Simulation summary

With r2SCAN, we obtain for Ga2 Ge1 S5 in Imm2 a theoretical band gap of 1.65 eV.